DFT results

We ran r2SCAN+rVV10 on the Co(0001)/w-ZnO(0001)/Co(0001) junction in short circuit (8 cation planes thick, hcp Co strained to fit the film, abrupt single-domain model, planes counted from the interface that the polarization points away from) (remark: not checked against measurements; an electrode reconstructed) and found that its DOS(EF) of cation plane 7 is 0.0071 per eV per cation and its DOS(EF) of cation plane 8 is 0.047 per eV per cation.
We ran r2SCAN+rVV10 on the V/o-Hf0.5Zr0.5O2/V stack in short circuit ((001)-oriented Pca2_1 film, (111)-oriented metal) (8 cation planes thick, ordered alloy, bcc V strained to fit the film, abrupt single-domain model, polarization counted from cubic fluorite, planes counted from the interface that the polarization points away from) (remark: not checked against measurements; an electrode reconstructed) and found that its DOS(EF) of cation plane 7 is 0.024 per eV per cation and its DOS(EF) of cation plane 8 is 0.24 per eV per cation.